First-principles data

Q: What does PBEsol give for Cu2GaAlO4 (space group C2/m, #12)?
A: The average electron effective mass is 0.53 m_0.

Q: What does PET-MAD-S 1.6+D3(BJ) (machine-learned potential) give for antimony telluride (Sb2Te3) (space group R-3m, #166) (-2% biaxial strain in the (0001) plane)?
A: The strain energy is 5.386 meV atom⁻¹ and the mean biaxial stress (tension positive) is -1.381 GPa.

Q: What does PBE give for lithium gallium selenide (LiGaSe2) (space group R3m, #160) (+2.4% shear strain between [1-100] and [0001])?
A: The mean distance to the closest neighbouring atom is 2.410 Å, the shortest Ga–neighbor distance in the first coordination shell is 2.317 Å and the largest Ga–ligand distance in the first coordination shell is 2.586 Å.

Task: estimate the r2SCAN result for Zr2CN (space group P4/mmm, #123) (+1.5% uniaxial strain along [001]).
Answer: DOS near EF (about ±0.2 eV) 0.241 states/eV per atom, Fermi velocity averaged over the Fermi surface 8.397 10⁵ m/s, strain energy 3.966 meV atom⁻¹ and uniaxial stress (tension positive) 6.554 GPa